Relaxed structures from a DFT study of an O vacancy near the interface of amorphous Al2O3 on monolayer WSe2

They can include metastable forms and reference structures, such as a clean host or a free molecule. Learned potentials proposed many of the starting structures, and made any amorphous part.

A periodic cell (Al64H8O99Se32W16), relaxed in HSE06+D3(BJ):
219
Lattice="13.1978 0 0 0 11.4296 0 0 0 19.3007" pbc="T T T"
Se 0.691 0.898 1.642
Se 3.982 0.909 1.601
Se 7.293 0.917 1.611
Se 10.584 0.918 1.646
Se 2.326 3.754 1.614
Se 5.638 3.752 1.617
Se 0.667 6.615 1.628
Se 3.985 6.595 1.581
Se 7.297 6.602 1.602
Se 2.325 9.478 1.587
Se 5.635 9.48 1.576
Se 8.943 9.482 1.606
Se 12.223 9.489 1.619
Se 8.93 3.774 1.656
Se 12.216 3.793 1.684
Se 10.581 6.636 1.659
W 3.985 8.509 3.219
W 7.276 8.519 3.236
W 5.634 11.383 3.247
W 0.693 2.814 3.293
W 3.979 2.808 3.268
W 7.281 2.809 3.286
W 10.572 2.816 3.31
W 2.344 5.659 3.256
W 5.635 5.665 3.256
W 8.928 5.676 3.297
W 12.225 5.686 3.314
W 0.685 8.534 3.258
W 10.582 8.54 3.286
W 2.349 11.374 3.26
W 8.924 11.38 3.273
W 12.237 11.382 3.288
Se 0.707 0.898 4.918
Se 3.994 0.898 4.914
Se 7.268 0.894 4.923
Se 10.57 0.892 4.938
Se 2.345 3.768 4.935
Se 5.623 3.767 4.924
Se 0.71 6.63 4.912
Se 3.989 6.621 4.895
Se 7.264 6.637 4.917
Se 2.362 9.456 4.887
Se 5.614 9.466 4.876
Se 8.899 9.465 4.902
Se 12.244 9.481 4.931
Se 8.915 3.766 4.956
Se 12.237 3.766 4.958
Se 10.571 6.646 4.954
H 1.401 7.442 7.049
H 1.738 11.113 7.11
H 9.554 6.221 7.444
O 12.357 0.57 7.683
H 7.447 8.509 7.764
O 6.968 9.348 7.822
O 9.714 10.258 7.782
O 1.501 10.517 7.824
O 1.409 2.22 7.915
Al 10.639 0.384 8.042
O 9.455 5.417 7.951
O 1.329 7.575 8.005
O 4.228 7.496 8.135
O 9.12 1.127 8.221
O 6.87 6.118 8.159
O 6.636 0.455 8.34
O 7.074 3.383 8.318
O 4.297 1.923 8.401
Al 12.98 2.16 8.449
O 11.662 3.219 8.358
O 12.018 5.989 8.387
O 12.139 8.946 8.36
Al 8.042 10.878 8.394
O 4.393 4.723 8.524
Al 5.323 8.921 8.518
O 4.244 10.298 8.626
Al 13.019 10.535 8.577
Al 5.379 3.291 8.701
Al 12.871 7.367 8.747
Al 10.906 4.713 8.85
Al 7.939 4.951 8.829
Al 5.367 6.292 8.911
Al 5.069 0.411 9.005
Al 2.622 2.003 9.07
Al 8.263 2.325 9.094
Al 2.736 7.31 9.06
Al 10.573 9.427 9.069
Al 2.464 10.275 9.371
O 9.311 3.694 9.55
O 11.369 11.008 9.638
O 2.315 5.827 9.879
O 5.934 8.006 9.851
O 9.762 8.197 9.916
O 2.727 0.472 10.016
O 0.732 10.072 10.024
O 8.383 10.472 10.126
O 13.166 1.71 10.217
Al 3.614 4.591 10.193
O 2.887 8.666 10.213
O 2.469 3.173 10.417
O 5.272 3.369 10.517
O 0.134 7.404 10.485
O 7.764 1.73 10.64
O 4.908 5.895 10.649
O 5.122 0.616 10.75
O 7.581 5 10.667
O 10.614 5.471 10.692
Al 11.984 0.653 11.095
Al 1.007 5.943 11.131
Al 8.526 8.954 11.154
O 0.039 4.427 11.253
Al 9.189 4.403 11.271
Al 10.667 7.231 11.308
Al 13.193 9.169 11.372
Al 8.581 0.275 11.461
Al 6.181 1.797 11.545
Al 0.913 2.779 11.479
Al 5.758 7.671 11.529
O 10.277 0.905 11.641
Al 6.004 4.73 11.591
Al 3.53 0.602 11.665
O 11.468 8.826 11.715
O 9.058 7.433 12.007
Al 3 8.669 12.001
O 6.893 8.954 12.04
O 10.401 3.424 12.18
Al 11.695 4.702 12.156
O 12.651 10.802 12.223
O 3.608 10.35 12.399
O 1.863 0.981 12.527
O 1.993 6.168 12.503
O 1.32 8.845 12.546
O 9.092 10.085 12.497
O 7.125 0.494 12.586
O 12.578 1.812 12.622
O 6.573 3.263 12.624
O 6.426 6.351 12.64
O 4.371 7.776 12.633
O 11.659 6.447 12.661
O 4.268 1.876 12.795
O 1.772 3.432 13.043
O 4.495 4.748 13.004
Al 10.78 1.88 13.145
O 8.697 5.047 13.141
Al 10.845 9.977 13.063
Al 8.083 6.704 13.188
Al 0.34 0.466 13.455
Al 7.356 9.691 13.626
Al 2.629 5.072 13.711
O 12.192 4.235 13.799
Al 4.986 6.431 13.798
Al 2.722 1.948 13.873
Al 5.176 3.189 13.906
Al 7.945 3.655 13.934
O 10.86 0.074 14.016
Al 3.948 10.384 14.129
Al 7.568 1.153 14.176
Al 0.47 3.534 14.347
Al 11.805 7.061 14.281
O 7.875 8.034 14.347
Al 1.19 8.953 14.283
O 10.976 8.678 14.367
O 5.579 9.97 14.608
O 0.498 10.53 14.686
O 0.926 1.85 14.833
O 6.497 4.313 14.825
O 3.552 6.17 14.823
O 2.886 9.098 14.83
O 7.916 10.945 14.777
O 3.3 0.45 14.854
O 6.034 1.775 14.924
O 10.851 2.322 14.89
O 3.618 3.212 14.926
O 0.207 7.639 14.932
O 1.378 4.891 15.018
Al 11.17 4.054 15.283
O 5.827 6.944 15.449
O 11.091 5.936 15.452
Al 10.621 0.645 15.695
O 9.426 4.186 15.955
Al 7.553 7.643 16.079
Al 10.56 8.939 16.104
O 12.753 3.584 16.203
Al 4.377 6.43 16.332
O 8.977 1.205 16.424
Al 5.771 10.18 16.378
O 12.237 0.541 16.487
Al 6.591 4.709 16.519
O 9.407 7.703 16.518
O 9.92 10.476 16.486
Al 0.186 10.581 16.503
Al 8.231 10.931 16.521
Al 3.195 0.523 16.62
Al 0.286 1.861 16.645
Al 3.03 8.968 16.644
Al 6.043 1.775 16.684
Al 3.581 3.482 16.685
Al 0.839 4.8 16.68
Al 9.649 5.932 16.669
O 7.755 5.978 16.85
Al 0.185 7.809 16.751
O 7.181 9.239 16.795
O 12.151 9.076 16.869
O 4.067 10.396 16.941
Al 8.941 2.831 17.015
O 4.811 4.791 16.98
O 1.34 9.173 16.973
O 6.592 0.173 17.084
O 1.492 0.495 17.062
O 4.291 1.88 17.151
O 7.127 3.113 17.226
O 1.97 3.591 17.305
O 3.723 7.604 17.343
O 0.36 6.263 17.438
O 10.193 2.873 18.238
O 10.473 5.502 18.162
H 11.378 5.818 18.22
H 11.761 2.361 18.334
O 12.753 2.164 18.378
H 10.383 3.828 18.398
H 13.146 2.838 18.942

A periodic cell (Al128H16O199Se64W32, charge +2), relaxed in HSE06+D3(BJ):
439
Lattice="13.1978 11.4296 0 -13.1978 11.4296 0 0 0 19.3007" pbc="T T T"
Se 0.61 0.747 1.646
Se 2.246 3.593 1.619
Se -5.98 6.439 1.618
Se 3.907 6.439 1.578
Se 0.59 6.452 1.638
Se 7.219 6.453 1.591
Se -7.643 9.313 1.591
Se -4.336 9.312 1.61
Se -1.046 9.318 1.621
Se 2.25 9.314 1.589
Se 5.562 9.325 1.583
Se 8.87 9.335 1.611
Se -9.298 12.174 1.607
Se -5.989 12.174 1.609
Se 0.607 12.16 1.632
Se 3.914 12.182 1.604
Se 7.223 12.191 1.626
Se -7.638 15.019 1.609
Se -4.334 15.037 1.624
Se 2.263 15.032 1.631
Se 5.568 15.025 1.631
Se 0.601 17.889 1.621
Se 3.91 17.869 1.601
Se 2.248 20.746 1.607
Se -1.046 20.766 1.627
Se -1.064 3.648 1.721
Se -2.691 6.473 1.675
Se -2.69 12.176 1.661
Se 10.512 12.199 1.659
Se -1.054 15.044 1.65
Se 8.859 15.042 1.669
Se -2.692 17.924 1.66
W 5.561 5.507 3.245
W -9.29 8.349 3.242
W 3.91 8.349 3.224
W -5.999 8.357 3.25
W 7.206 8.363 3.238
W -2.703 2.661 3.333
W 0.619 2.656 3.307
W -4.345 5.514 3.312
W -1.046 5.536 3.337
W 2.273 5.5 3.26
W -2.691 8.381 3.293
W 0.613 8.371 3.267
W -10.933 11.219 3.27
W -7.645 11.22 3.255
W -4.372 11.205 3.276
W -1.019 11.203 3.29
W 2.274 11.215 3.255
W 5.56 11.224 3.256
W 8.853 11.223 3.287
W 12.166 11.228 3.298
W -9.294 14.077 3.267
W -5.986 14.076 3.271
W -2.698 14.105 3.299
W 0.614 14.08 3.281
W 3.908 14.076 3.277
W 7.208 14.082 3.302
W -4.345 16.943 3.276
W 2.259 16.938 3.27
W 5.555 16.935 3.274
W -1.041 16.951 3.29
W -2.693 19.819 3.289
W 0.602 19.793 3.268
Se 0.633 0.742 4.933
Se 2.279 3.611 4.941
Se -6.01 6.475 4.93
Se 0.648 6.469 4.924
Se 3.923 6.458 4.895
Se 7.195 6.472 4.903
Se -7.658 9.309 4.893
Se -4.373 9.297 4.913
Se -1.024 9.31 4.943
Se 2.292 9.305 4.893
Se 5.543 9.302 4.882
Se 8.827 9.304 4.914
Se -9.283 12.172 4.92
Se -6.015 12.172 4.924
Se -2.702 12.163 4.903
Se 0.64 12.173 4.909
Se 3.916 12.165 4.918
Se 7.195 12.164 4.934
Se -7.642 15.038 4.912
Se -4.359 15.047 4.939
Se -1.029 15.045 4.941
Se 2.262 15.036 4.934
Se 5.546 15.033 4.938
Se -2.697 17.91 4.931
Se 0.613 17.89 4.928
Se 3.905 17.891 4.918
Se 2.272 20.725 4.9
Se -1.032 20.75 4.938
Se -1.031 3.611 4.978
Se -2.703 6.494 4.965
Se 10.504 12.164 4.954
Se 8.839 15.04 4.977
H 1.264 7.463 6.95
H 1.489 11.279 7.093
H -11.31 11.042 7.231
H 1.589 19.554 7.25
H -3.684 17.759 7.349
Al -2.686 11.876 7.434
H -3.616 6.301 7.478
H -5.623 8.688 7.558
O 12.39 12.009 7.719
O -0.973 12.054 7.706
H 7.44 8.537 7.756
O 6.952 9.368 7.841
O -6.152 9.451 7.822
O 9.734 10.246 7.793
O -3.479 10.314 7.752
O 1.346 10.625 7.786
O -3.723 5.448 7.897
O 1.243 7.68 7.894
O 1.325 13.645 7.881
O -3.769 16.985 7.904
O 1.439 2.163 7.957
O -11.598 10.477 7.953
Al 10.668 11.801 8.049
O -4.096 12.633 8.04
O 6.762 6.123 8.076
O 4.176 7.451 8.071
O 1.474 19.051 8.065
O -6.293 6.168 8.157
O 9.147 12.549 8.214
O -6.068 14.81 8.218
O 6.666 11.949 8.309
O 4.272 13.34 8.305
O -1.516 14.803 8.311
O 7.075 14.84 8.263
O 4.419 18.967 8.343
O -1.471 3.276 8.363
O -1.175 6.051 8.354
Al 5.277 8.887 8.433
Al 8.055 10.899 8.39
Al -5.116 10.994 8.411
O -8.898 13.264 8.445
Al -0.305 13.638 8.449
O 4.358 16.073 8.408
O -1.162 17.541 8.354
O -0.959 20.427 8.368
Al -0.196 2.174 8.471
O 4.405 4.593 8.526
O -1.119 9.026 8.454
O 4.243 10.315 8.514
O -6.559 11.94 8.502
Al 5.388 14.66 8.625
Al -0.367 7.447 8.733
Al -7.645 8.913 8.71
Al -0.303 10.634 8.68
Al -7.752 14.604 8.666
Al -5.302 16.424 8.701
Al -0.112 22.022 8.669
Al -2.269 4.76 8.808
Al -5.217 4.965 8.789
O -8.85 10.196 8.839
Al -2.294 16.28 8.78
Al 5.35 17.521 8.757
Al -0.229 18.853 8.754
Al 5.286 6.242 8.9
Al 2.642 7.372 8.926
Al 5.073 11.844 8.922
Al 10.647 9.425 9.04
Al 2.592 13.454 8.977
Al -4.836 13.817 9.045
Al 8.252 13.753 9.042
Al -10.558 13.36 9.117
Al -2.686 9.597 9.186
Al 2.408 10.365 9.22
Al -8.132 11.798 9.161
Al 2.854 18.737 9.158
O -3.88 3.69 9.467
O -3.872 15.25 9.474
Al -10.674 10.203 9.552
O 2.235 5.856 9.704
O 11.392 11.006 9.666
O 5.835 7.952 9.801
O -3.502 8.21 9.799
O -1.777 11.017 9.826
O 2.73 11.941 9.935
O 2.344 17.223 9.876
O 2.822 8.771 10.019
O -3.395 19.707 9.958
Al 3.434 4.587 10.055
O -6.748 8.301 10.111
O 0.74 10.179 10.06
O -4.684 10.518 10.128
O 8.338 10.523 10.133
O -10.39 11.863 10.105
Al 3.661 15.98 10.149
O 0.766 21.517 10.132
O -0.042 1.697 10.239
O -0.069 13.196 10.21
O 2.46 3.143 10.43
O -7.615 14.578 10.448
O 2.48 14.593 10.369
O 5.266 14.843 10.449
O 2.904 20.007 10.378
O 0.254 7.422 10.451
O -5.685 16.493 10.528
O 4.945 17.346 10.514
O 0.16 18.858 10.517
O -5.576 5.015 10.612
O -2.605 5.505 10.609
O 4.719 5.735 10.645
O -5.155 13.133 10.619
O 7.758 13.222 10.617
O 5.122 12.13 10.655
O -2.577 17.031 10.665
Al -4.948 8.844 10.829
O -7.997 11.998 10.904
Al 1.087 5.93 11.094
Al -1.188 12.08 11.146
Al 11.94 12.129 11.149
Al 1.056 17.432 11.122
Al -3.975 4.367 11.193
Al -2.604 7.272 11.226
Al 8.582 9.054 11.166
Al -4.06 15.993 11.17
O 0.093 4.455 11.271
Al 0.004 9.141 11.292
O 0.079 15.946 11.332
Al 8.54 11.767 11.448
Al -6.768 13.205 11.425
Al -2.57 18.727 11.364
Al 0.861 2.72 11.54
Al 5.781 7.888 11.493
Al 6.17 13.299 11.515
Al 0.945 14.226 11.453
Al -7.192 16.036 11.47
Al 6.055 16.233 11.516
Al -0.025 20.641 11.458
O -1.692 8.807 11.608
Al -4.427 11.699 11.569
Al 3.558 12.156 11.565
O 10.237 12.344 11.645
Al -7.329 7.928 11.733
Al 2.94 8.974 11.765
Al -9.635 11.954 11.771
O -1.731 20.254 11.815
O -4.238 7.515 11.899
O -2.786 12.41 11.954
O -4.204 18.949 12.025
O -2.718 3.443 12.074
Al -1.487 4.729 12.098
O 6.917 9.042 12.055
O -2.852 14.997 12.06
Al -1.532 16.234 12.115
Al 2.858 19.746 12.172
O 4.212 7.938 12.258
O -6.195 9.152 12.285
O 3.633 10.498 12.329
O -0.619 22.257 12.286
O 2.358 5.889 12.351
O -0.569 10.809 12.354
O 2.151 17.854 12.441
O 6.198 6.419 12.472
O 1.339 8.834 12.473
O -3.862 10.134 12.49
O 9.095 10.139 12.53
O -9.689 10.279 12.49
O 7.029 11.918 12.518
O 1.931 12.503 12.466
O -0.675 1.856 12.642
O -6.723 6.412 12.604
O -1.554 6.462 12.559
O -5.938 12.022 12.608
O -11.423 12.385 12.577
O -0.459 13.298 12.588
O -6.489 14.629 12.631
O 6.606 14.776 12.583
O 4.481 4.412 12.704
Al 4.226 6.215 12.699
O 4.336 13.395 12.729
O 1.222 20.274 12.679
O -8.747 7.812 12.752
O -1.595 17.889 12.752
O -4.664 16.617 12.904
O -4.394 5.051 13.025
O -8.998 13.162 12.968
O 1.831 14.963 13.004
O 4.516 16.259 12.952
O 1.676 3.381 13.096
Al -5.042 6.643 13.114
Al -2.161 9.883 13.092
Al 10.835 10.029 13.11
Al -2.173 13.705 13.065
Al -5.345 18.22 13.08
Al 10.586 13.363 13.173
Al 0.469 11.934 13.445
Al 0.217 0.508 13.534
Al -5.062 9.452 13.584
Al 7.334 9.64 13.694
O 8.746 13.626 13.678
O -1.161 15.448 13.746
Al 2.673 16.589 13.665
O -1.028 4.375 13.805
Al 2.668 4.777 13.829
Al 2.814 13.456 13.826
Al -8.038 14.562 13.845
Al 5.261 14.72 13.836
Al 5.073 17.858 13.827
Al -10.594 13.326 13.927
Al -5.412 15.391 13.867
Al 8.117 15.24 14.041
Al 3.977 10.416 14.065
O 10.859 11.531 14.081
Al 7.507 12.476 14.089
Al -1.392 6.945 14.227
O -2.292 8.441 14.232
Al 1.2 8.969 14.221
Al -9.495 10.443 14.206
Al -6.628 11.709 14.161
Al 0.463 14.997 14.291
Al 0.366 3.549 14.4
O 3.8 6.106 14.449
O -5.142 7.863 14.369
O 7.736 7.966 14.407
Al -1.509 18.5 14.37
Al 1.072 20.431 14.398
O -2.301 20.133 14.452
O 5.587 9.933 14.585
O -2.316 10.766 14.638
O 2.9 9.143 14.725
O 0.592 10.581 14.658
O 0.22 7.628 14.845
O -7.837 10.492 14.777
O -5.31 10.711 14.809
O 7.907 10.92 14.773
O 3.417 11.941 14.787
O 1.016 13.318 14.773
O -2.192 13.451 14.814
O -6.852 15.811 14.77
O 6.576 15.862 14.78
O 3.606 17.589 14.842
O 0.412 22.006 14.794
O 0.84 1.879 14.901
O -2.229 2.361 14.922
O 3.524 3.289 14.863
O -10.405 9.09 14.948
O -7.146 13.225 14.905
O 6.175 13.335 14.882
O 3.697 14.719 14.878
O -4.128 15.004 14.932
O 1.278 16.471 14.852
O 1.381 4.924 15.041
O -10.12 11.901 14.992
O 0.084 19.107 15.039
Al -2.085 4.092 15.267
Al -2.134 15.257 15.347
O -7.337 7.032 15.449
O -2.218 17.213 15.442
O -2.195 5.925 15.45
O -3.985 4.112 15.64
Al 10.637 12.166 15.733
Al -2.614 9.236 15.883
Al -2.577 11.987 15.876
Al 4.388 6.376 16.08
Al -5.619 7.73 16.104
O -0.322 14.992 16.122
O -0.5 3.681 16.208
Al 7.66 7.61 16.199
Al -2.632 20.514 16.175
O 6.08 6.752 16.258
Al 4.423 17.924 16.348
Al 5.796 10.155 16.367
O -4.247 12.65 16.429
O 8.914 12.701 16.351
Al -6.663 16.381 16.449
O -3.762 7.939 16.486
Al 3.006 8.961 16.532
Al 0.207 10.596 16.47
Al 8.22 10.988 16.524
Al -4.471 14.346 16.525
Al 6.687 16.228 16.495
Al -7.545 10.252 16.552
O 9.913 10.596 16.565
Al -5.002 10.971 16.591
Al 3.277 11.962 16.555
O 12.207 12.06 16.591
Al 0.34 13.264 16.563
Al 6.085 13.26 16.648
Al 3.715 15.025 16.631
Al 0.866 16.357 16.558
Al 0.143 22.103 16.626
Al 0.284 1.96 16.729
Al 3.488 3.486 16.664
Al 0.788 4.849 16.696
Al -3.505 6.218 16.672
Al 0.161 7.858 16.674
O -1.025 9.169 16.701
Al -10.094 11.973 16.749
O -0.913 12.017 16.663
Al -7.206 13.301 16.678
O -5.012 17.138 16.654
O -3.727 19.252 16.666
O -5.348 6.069 16.846
Al -10.234 8.986 16.767
O -6.166 9.25 16.846
O 7.248 9.283 16.794
Al -3.32 17.552 16.815
O 4.672 4.756 16.878
O 1.339 9.2 16.922
O 4.085 10.359 16.887
O -3.359 10.508 16.872
O 1.582 11.934 16.943
Al 8.906 14.32 16.926
Al 0.119 19.318 16.851
O 3.47 7.439 17.017
O 6.558 11.633 17.031
O 4.939 16.303 16.961
O -1.082 20.603 16.981
O -9.233 10.424 17.117
O -6.647 11.688 17.088
O -8.962 13.338 17.127
O 4.327 13.371 17.085
O -6.141 14.665 17.105
O -2.895 14.966 17.065
O 1.286 20.644 17.093
O -11.778 11.97 17.205
O 7.129 14.612 17.211
O 1.843 3.507 17.256
O 2.174 15.42 17.266
O 0.257 6.316 17.403
O 0.257 17.718 17.421
O 3.718 19.047 17.378
H -2.621 15.602 17.785
O -3.008 3.024 18.081
O -2.72 5.594 18.095
H -1.783 5.824 18.116
O -2.411 17.094 18.23
H -1.465 17.299 18.174
H -1.465 2.483 18.336
H -2.847 3.98 18.277
H 1.28 14.532 18.286
O -0.482 2.279 18.423
O 0.532 13.869 18.356
H -0.201 14.272 18.844
H -0.105 2.94 19.013
